Calculated properties

| crystal | space group | case | method | remark | result |
|---|---|---|---|---|---|
| clean tungsten (110) surface | - | ordered monolayer of the sulfonic acid C8H18O3S (R-SO3H → RSO3* + ½ H2, R = octyl) | optB88-vdW on rev-vdW-DF2 geometries | not checked against measurements; a small difference, which magnifies errors | incremental reaction energy per added molecule (3.54 → 4.04 nm⁻², negative if exothermic) -4.0 eV; incremental reaction energy per added molecule (4.04 → 4.72 nm⁻², negative if exothermic) -4.0 eV |
| Si3N4 | P63/m | cleavage through a sheet of interstitial H in the (10-10) plane, β-Si3N4-type structure, 4.53 H per nm² or 1 per primitive cell of the plane, neutral cell, cut between atomic planes 1.24 Å apart, with Si outermost on both sides | HSE06 on r2SCAN geometries | not checked against measurements; may depend on the slab's thickness | change in relaxed work of separation per H atom (bulk-to-surface segregation energy, negative if embrittling) -4.61 eV; relative change in relaxed work of separation with respect to the pure crystal -69.5 %; ideal work of separation to form two relaxed surfaces 1.465 J/m² |
| CsCl-type RhZn | - | - | PBEsol + Boltzmann transport | the same calculation in r2SCAN missed its lab check | carrier mean free path of the electrons at 295 K, as the ρλ product over the electron-phonon resistivity 14.3 nm; current-weighted electron MFP at 295 K 16.6 nm |
| reaction Ru(C2H5)Cp(CO)2(g) + 5 NH3(g) → Ru(s) + C2H4(g) + 5 HCN(g) + 2 CO(g) + 8 H2(g) | - | - | optB88-vdW//rev-vdW-DF2 | this method missed its lab check, putting depositions too far uphill | electronic energy change of the reaction, ΔE 12.11 eV; Gibbs reaction energy at 200 °C, all gases at 1 bar each 3.53 eV; Gibbs reaction energy at 300 °C, all gases at 1 bar each 2.17 eV; Gibbs reaction energy at 400 °C, all gases at 1 bar each 0.78 eV |
| InGaZnO4 (amorphous, quench rate = 3 K/ps) | - | Zn atom (bonded to 4 O; 3.07 Å from the defect) at interstitial H (charge -1; as a hydroxyl; nearest metals Ga at 2.4 Å, In at 2.6 Å, Ga at 2.7 Å, Ga at 2.9 Å and Zn at 3.1 Å) | DFT-r2SCAN | not checked against measurements; a learned potential made the glass; metals trap two of the electrons, and in HSE06 such forms are almost never as stable as charge +1; without the cell's charged background, about 0.2 eV higher per unit of positive charge; with the core hole its sign may differ | Zn 1s binding energy shift without final-state effects, relative to the Zn average in the defect-free film -0.05 eV; initial-state Zn 1s core-level shift (CLS) from the same atom's binding energy in the pristine structure -0.33 eV |
| aqueous conversion of [VCl2(OH)(H2O)3] (octahedral, triplet) to [VCl2(OH)(H2O)2] (trigonal bipyramidal, triplet) | - | balanced by liquid water | ωB97M-V/SMD//B3LYP-D4 with no outer waters | not checked against measurements | standard Gibbs energy change at 25 °C 14.4 kJ mol⁻¹ |
| amorphous In-Ga-Zn-O (In:Ga:Zn = 2:1:1) | - | O atom (neighbours In at 2.15 Å (which has 5 O), In at 2.17 Å (6 O), In at 2.18 Å (6 O), In at 2.45 Å (6 O)), defect-free, quenched sample 4 | LAK ΔSCF on r2SCAN geometries | not checked against measurements; a learned potential made the glass | ΔEB(O 1s) with respect to the pristine-film O average -0.57 eV |
| alpha-Al2O3 | #167 | vacancy on the O sublattice, neutral, 1e20 defects/cm³, averaged over directions | PBEsol (partly with r2SCAN force constants) + T-matrix and Boltzmann transport | the same calculation in r2SCAN missed its lab check; a lower structure may have been missed; this charge state may not be the stable one | kL (T = 300 K, boundary scattering length 20 nm) 11.7 W/mK; kL (T = 300 K, boundary scattering length 100 nm) 18.9 W/mK; kL (T = 300 K, boundary scattering length 1000 nm) 27.7 W/mK |